With r2SCAN+U, scaled to measurement, we obtain for BiMg<sub>2</sub>O<sub>6</sub>P in No. 63 an energy of Mn²⁺'s emission from r2SCAN+U of 1.63 eV.